DFT results

V_O–2H complex near the interface of a-HfO2 on a-In2O3, 0.6 Å into the amorphous In2O3 from interface 1 | HSE06 (remark: one site in one model; shallow levels aren't counted; the passivant doesn't stay bonded at the defect; includes a wider rearrangement of the stack) | stable charge state across the a-In2O3 band gap 4 e